DFT results

Al3Sc in Pm-3m, O trapped at a vacancy of Sc by DFT (r2SCAN) (remark: not checked against measurements) -> log₁₀ cv for 50% O trapping at 100 °C (cv in vacancies per host atom) -4.1, log₁₀ cv for 50% O trapping at 400 °C (cv in vacancies per host atom) -2.6, log₁₀ cv for 50% O trapping at 800 °C (cv in vacancies per host atom) -1.9
iridium monosilicide in Pnma, one O atom captured by the Si monovacancy by PBEsol on rescaled r2SCAN geometries (remark: not checked against measurements) -> log₁₀ cv for 50% O trapping at 100 °C (cv in vacancies per host atom) -16.8, log₁₀ cv for 50% O trapping at 400 °C (cv in vacancies per host atom) -9.4, log₁₀ cv for 50% O trapping at 800 °C (cv in vacancies per host atom) -6.0
molybdenum in Im-3m, one oxygen atom captured by a single vacancy by PBEsol on rescaled r2SCAN geometries (remark: not checked against measurements) -> log₁₀ cv for 50% O trapping at 100 °C (cv in vacancies per host atom) -35.9, log₁₀ cv for 50% O trapping at 400 °C (cv in vacancies per host atom) -19.6, log₁₀ cv for 50% O trapping at 800 °C (cv in vacancies per host atom) -12.0
RuSi in Pm-3m, O trapped at a vacancy of Ru by PBEsol on rescaled r2SCAN geometries (remark: not checked against measurements) -> log₁₀ cv for 50% O trapping at 100 °C (cv in vacancies per host atom) -35.3, log₁₀ cv for 50% O trapping at 400 °C (cv in vacancies per host atom) -19.9, log₁₀ cv for 50% O trapping at 800 °C (cv in vacancies per host atom) -12.7